According to DFT (PBEsol), W$_{2}$CSi (No. 166) has a density of electronic states g(E) within roughly 0.2 eV on either side of the Fermi level of 0.623 states/eV per atom and an average Fermi velocity of 5.142 10⁵ m/s.
At the AM05 level, NbWCo$_{6}$ (No. 187) (-2.4% biaxial strain in the (0001) plane) shows a density of electronic states g(E) within roughly 0.2 eV on either side of the Fermi level of 0.914 states/eV per atom.
At the WC level, W$_{4}$N$_{3}$ (No. 139) shows a density of electronic states g(E) within roughly 0.2 eV on either side of the Fermi level of 0.671 states/eV per atom.
At the DFT (PBEsol) level, TaNb3As2P2 (Pmm2) (-3.6% biaxial strain in the (001) plane) (remark: doubtful) shows a density of electronic states g(E) within roughly 0.2 eV on either side of the Fermi level of 0.165 states/eV per atom.